First-principles data

DFT-PBEsol gives a (110)-oriented surface of MoCoGa in F-43m (7.9-Å-thick slab) a WF of 4.5 eV.
DFT-HSE06 predicts that a (101)-oriented surface of Zr5Fe4Rh in P4/mmm (6.2-Å-thick slab) has a WF of 3.7 eV.
DFT-r2SCAN gives the (101) surface of TaMn5Al4 in P4/mmm (11.7 Å film) a WF of 4.1 eV.
DFT-r2SCAN gives a (100)-oriented surface of Ba3Sn2 in P43212 (13.1-Å-thick slab) a WF of 2.6 eV.
DFT-PBEsol predicts that the (11-20) surface of Co2Ag2Cu in R3m (6.6 Å film) has a WF of 4.5 eV.
DFT-PBEsol gives a (001)-oriented surface of MgRhIn2 in Cmcm (8.4-Å-thick slab) a WF of 3.8 eV.
rev-vdW-DF2 predicts that a (110) film of Y2PtIn (about 10 Å thick (on the ordered crystal's own axes), with Ga for the outermost In) has a WF of 3.5 eV.
DFT-HSE06 gives a (100)-oriented surface of HfZrMo in I4mm (5.0-Å-thick slab) a WF of 3.4 eV.
DFT-PBEsol predicts that a (100)-oriented surface of Hf2Ti2BiSb in I4mm (4.0-Å-thick slab) has a WF of 3.7 eV.
optB88-vdW gives the (110) surface of CrNi4 in I4/m (11.7 Å film) a WF of 4.2 eV.
DFT-HSE06 gives the (110) surface of HfZrBi in I4mm (7.9 Å film) a WF of 3.8 eV.
DFT-HSE06 predicts that a (11-20)-oriented surface of Hf3N in P6322 (13.8-Å-thick slab) has a WF of 3.3 eV.
DFT-HSE06 gives a (100) film of Pt4Ni5 (about 8 Å thick ({110} on the underlying cubic axes)) (remark: doubtful: the cells may be in different spin or electronic states, so their differences needn't come from the stated change) a WF of 4.4 eV.
DFT-PBEsol predicts that the (100) surface of MgAg3ZnGa in P21/m (14.8 Å film) has a WF of 4.1 eV.
DFT-HSE06 predicts that a (10-10)-oriented surface of ScPd4Ga2Al in R-3m (6.3-Å-thick slab) has a WF of 3.9 eV.
DFT-HSE06 gives a (100)-oriented surface of Ru2Ni3Al5 in Cmmm (8.1-Å-thick slab) a WF of 4.8 eV.